compound & system & method & remark & result \\
\hline
stepped Si(001)-(2×1) with rebonded SB steps, H-terminated except at the reaction site & reaction Si2H5* + H* → SiH2* + SiH4(g) (elimination from an adsorbed fragment; the group's SiH3 leaves with the other site's H) at two neighbouring rebonded atoms at a step's foot (Si-Si2H5 and Si-H), 4.73 nm² slab cell & transition-state theory on HSE06-D3(BJ)//r²SCAN+rVV10 with a ωB97M-V cluster correction & not checked against measurements & log10 of the rate constant of crossing the barrier in s⁻¹ (400 °C) -9.1; log10 of the rate constant of crossing the barrier in s⁻¹ (600 °C) -4.3; log10 of the rate constant of crossing the barrier in s⁻¹ (800 °C) -1.3; log10 of the rate constant of crossing the barrier in s⁻¹ (1000 °C) 0.7 \\
chlorine-terminated Ge(001)-2×1 surface & reaction Si (second layer) + Ge (top layer) → Si (top layer) + Ge (second layer) (direct exchange between the top two layers; the two bonded atoms swap places directly, with no adatom or vacancy to help), 2.56 nm² slab cell & transition-state theory on rev-vdW-DF2//r²SCAN+rVV10 & not checked against measurements & log10 of the rate constant of crossing the barrier in s⁻¹ (300 °C) -4.4; log10 of the rate constant of crossing the barrier in s⁻¹ (400 °C) -1.7; log10 of the rate constant of crossing the barrier in s⁻¹ (500 °C) 0.3 \\